monoclinic TlIn2GaO4(OH)4 (P21, monoclinic) / HSE06+D3 / net moment 0.0 μB per atom
epsilon-GaSe / r²SCAN+rVV10 / net moment 0.0 μB per atom
trigonal CoNi2CuGa6 (P3m1, trigonal) / DFT (r2SCAN) / energy of formation -0.3 eV per atom
hexagonal Ni3Pt (P63/mmc, hexagonal) / DFT (r2SCAN) / volume 12 Å³ per atom